When the reaction GeH3(g) + H* → GeH4(g) (abstraction by a radical) at a surface Sn atom next to Ge on Ge(001)-2x1:H (lateral cell area of 2.56 nm²) is calculated with RPBE//r2SCAN+rVV10 (remark: r2SCAN+rVV10 missed its lab check on barriers; no saddle was found), the max(E_j − E_i) over all states i and later states j of the reaction path, including the desorbed state is 0.00 eV. We ran HSE06 on r2SCAN geometries on In2O3 (Ia-3) with As on 3.12% of the In sites (9.5×10²⁰ cm⁻³) (periodic array of neutral dopants, site beside 6 O, at the undoped r2SCAN lattice, site symmetry 1, no spin-orbit coupling) (remark: not checked against measurements) and found that its calculated undoped band-gap energy E_g0 is 2.587 eV. When H3PO4-facilitated water attack on cluster-modeled SiO2 (SiF3-OSi(OH)F2) with Si-O bond rupture in an aqueous medium (explicit solvation by 3 further H2O, 1 mol/L etchant, second pathway other than the lowest identified, proceeding associatively) is calculated with PBE0-D3(BJ)/SMD//B3LYP-D4 (remark: this method missed its lab check; rough, as a constrained structure stands in for a saddle), the Gibbs energy of activation at 25 °C taken as the largest increase from the reactants or any preceding minimum is 44.4 kJ/mol. When the reaction Mo((CH3)3CN)2(N(CH3)2)2* → Mo((CH3)3CN)2(CH3NCH2)(N(CH3)2)* + H* on Mo(321) precovered with 5.4 CH3 per nm² (1.67 nm² cell) is calculated with RPBE//rev-vdW-DF2 (remark: the barrier may be far too high, as the path may not begin at the reactant's lowest pose; the layer rearranges into a higher form than its reference, and a lower one may exist; the search may have missed a lower arrangement of the layer; the clean surface's value is doubtful), the change in apparent activation energy relative to the clean surface, both measured from the gas phase is 5.24 eV.